Simulation summary

compound & case & theory & remark & result \\
\hline
the aqueous cleavage of the Al-As bond of Al(OH)2(H2O)-AsH2 (a cluster model of AlAs) by H3PO4 & 3 further explicit waters, etchant at 1 mol/L, a path on which the metal first binds the new group & B3LYP-D4/C-PCM & this method missed its lab check; the metal has fewer neighbors than in many solids, so may react far more easily than its film; the metal may hold too few waters; ωB97M-V's barriers on metals are below measured ones & Gibbs energy rise at 25 °C (between the two points that set ωB97M-V's barrier) 32.2 kJ/mol \\
amorphous SiO2 with a surface OH density of 4.1 nm⁻² & O atom (in C12H28HfO4; bonded to C and Hf; O-C 1.41 Å, O-Hf 1.94 Å) of reacted Hf(OiPr)4 (split into C9H21HfO3 (on O) and C3H7O (on Si)), coverage 0.34 per nm² & r2SCAN ΔSCF on r2SCAN+rVV10 geometries & its lab check passed, but had no case like this; one small patch, and a learned potential made the glass; the surface is metastable, as it has a lower form; other products may be lower & core-level O 1s binding energy (from the vacuum level of the adsorbate-free surface, calibrated to one measured line) 535.71 eV; core-level O 1s binding-energy shift (relative to the substrate's own line) -2.49 eV; initial-state part of the O 1s shift (relative to the substrate's own line) -1.84 eV; final-state (screening) part of the O 1s shift (relative to the substrate's own line) -0.65 eV \\
aqueous reaction of OH⁻ and N(CH3)4⁺ with Si(NHSiH3)2(NH2)-NH2 (a model cluster for Si3N4) that breaks the Si–N bond & 3 further explicit waters, etchant at 1 mol/L, its parts already together, associative path & PBE0-D3(BJ)/SMD//B3LYP-D4 & this method missed its lab check; in ωB97M-V/SMD it lies below a neighboring minimum, so is no barrier from that side & Gibbs energy of the second transition state relative to the separated reactants (H transfer, 25 °C) 22.1 kJ/mol \\
polar orthorhombic (Pca21) HfO2 with Mg on 3.12% of the cation sites and Mo on 3.12% of the cation sites & stress-free, one quasi-random Hf30MgMoO64 cell, uniform polarization reversal through the tetragonal structure & HSE06 on r2SCAN+rVV10 geometries & not checked against measurements & switching barrier 53.4 meV per formula unit \\